{"formula": "HfZrO4", "sg": "Pc", "case": "Sc on Hf's site next to Ti on Hf's site, an ordered alloy", "xc": "HSE06", "pairing energy (Fermi level in the middle of the gap, > 0 is attractive) [eV]": 0.08, "pairing energy (Fermi level at the conduction band minimum, > 0 is attractive) [eV]": -0.26, "pairing energy (neutral pair from neutral constituents, > 0 is attractive) [eV]": 0.14}
{"formula": "zincblende BN", "case": "defect pair of a Be atom occupying a B lattice site and a C atom occupying a B lattice site", "xc": "r2SCAN", "pairing energy (Be_B′ + C_B• → (Be_B-C_B)×, > 0 is attractive) [eV]": 0.80, "pairing energy (Be_B′ + C_B′ → (Be_B-C_B)′′, > 0 is attractive) [eV]": -0.21}
{"formula": "wurtzite GaN", "sg": "P63mc", "case": "In on Ga's site next to Mg on Ga's site", "xc": "r2SCAN", "pairing energy (In_Ga× + Mg_Ga′ → (In_Ga-Mg_Ga)′, > 0 is attractive) [eV]": -0.02}
{"formula": "m-HfO2", "case": "defect pair of a La atom occupying a Hf lattice site and a Si atom occupying a Hf lattice site", "xc": "HSE06", "remark": "the host may rearrange around La_Hf–Si_Hf(+2); the host may rearrange around La_Hf(+1)", "pairing energy (La_Hf• + Si_Hf• → (La_Hf-Si_Hf)••, > 0 is attractive) [eV]": 0.94}
{"formula": "α-quartz SiO2", "sg": "P3221", "case": "B on Si's site next to Mg on Si's site", "xc": "HSE06", "pairing energy (Fermi level in the middle of the gap, > 0 is attractive) [eV]": -0.55}
{"formula": "bixbyite In2O3", "sg": "No. 206", "case": "defect pair of a Ti atom occupying an In lattice site and a Zn atom occupying an In lattice site", "xc": "HSE06", "remark": "the host may rearrange around Ti_In–Zn_In(+2); the host may rearrange around Zn_In(+1)", "pairing energy (Ti_In• + Zn_In• → (Ti_In-Zn_In)••, > 0 is attractive) [eV]": -0.10}
{"formula": "GaAs", "case": "defect pair of a S atom occupying an As lattice site and a Si atom occupying an As lattice site", "xc": "HSE06", "pairing energy (S_As• + Si_As′ → (S_As-Si_As)×, > 0 is attractive) [eV]": 0.30}
{"formula": "hafnon (HfSiO4)", "case": "defect pair of a La atom occupying a Hf lattice site and a missing O atom", "xc": "HSE06", "remark": "some electrons of v_O(-3) may be the host's own", "pairing energy (Fermi level at the conduction band minimum, > 0 is attractive) [eV]": -1.04}